Simulation summary

r2SCAN predicts that Tl$_{4}$CaF$_{6}$ in R$\bar{3}$, no. 148 has a volume of 22 Å³ per atom.
r2SCAN gives Hf3Zr3RuIn2 in P-62m a density of 9.70 g/cm³, an energy above competing phases of 58 meV/atom, a cohesive energy of 5.60 eV/atom and a states at Fermi level of 1.13 per eV per atom.
r2SCAN gives KNaTeS$_{2}$ in Cmc2$_{1}$, no. 36 a density of 3.10 g/cm³ and a cohesive energy of 2.90 eV/atom.
PBEsol, Reuss's bound at 300 K gives YRu2Si2 in I4/mmm a Reuss bulk modulus at 300 K by PBEsol of 158 GPa.